| crystal | space group | system | method | remark | log₁₀ K_pair at 100 °C (dilute-limit equilibrium ratio of pair concentration to the product of isolated-solute concentrations, all per host atom) | log₁₀ K_pair at 400 °C (dilute-limit equilibrium ratio of pair concentration to the product of isolated-solute concentrations, all per host atom) |
|---|---|---|---|---|---|---|
| Cu | Fm-3m | Ti-N pair (Ti on Cu's site and interstitial N), 108-site supercell | RPBE on rescaled r2SCAN geometries | not checked against measurements; only an order of magnitude, with no vibrational entropy | 20.4 | 11.7 |